Within r2SCAN+rVV10, a surface Ru atom (bonded to H, O and 9 Ru; 1.1 Å below the adsorbate-free surface's top heavy atom) beside the adsorbed product of the step RuCp2 → C10H9Ru* + H* (RuCp2 dissociates at a C-H bond of a ring) on Ru(0001), with a quarter layer of O in hcp hollows (2×2) (coverage 0.99 per nm²) (remark: the product may have lower forms) is found to have a bond length d(Ru-H) of 1.94 Å, a bond length d(Ru-O) of 2.01 Å, a shortest Ru–Ru bond length of 2.58 Å and a longest Ru-Ru bond distance of 2.81 Å.